DFT results

Task: estimate the r²SCAN ΔSCF on r²SCAN+rVV10 geometries result for a Hf atom (in C7H11HfN; bonded to N and 5 C, and to 4 O of the surface) of the adsorbed product of the step O-H* + O-Hf(C5H5)(NMe2)2* → (O)2Hf(C5H5)(NMe2)* + HNMe2 (earlier: HfCp(NMe2)3 binds at O-H and loses NMe2 as HNMe2) on hydroxylated monoclinic HfO2(-111), with 2.3 terminal OH and 2.3 bridging OH per nm² (coverage 0.76 per nm²) (remark: its lab check passed, but had no case like this; its calibration, in a metal, may not carry over; the product may have lower forms; less sure for a transition metal in a compound).
Answer: core-level Hf 4f7/2 binding energy (from the vacuum level of the adsorbate-free surface, calibrated to one measured line) 20.84 eV